At the HSE level, InBPSb (No. 160) (uniaxial strain ε = -0.5% along [0001]) shows a computed E_gap of 1.10 eV.
According to DFT-LDA, CdHgZn2Te4 (No. 8) (uniaxial strain ε = -1% along [100]) has a computed E_gap of 0.54 eV.
At the SCAN level, Zr6CoSe2 (No. 189) shows a computed E_gap of 0.00 eV.
At the GGA-PBEsol level, TiPtFeAl (No. 119) shows a computed E_gap of 0.00 eV.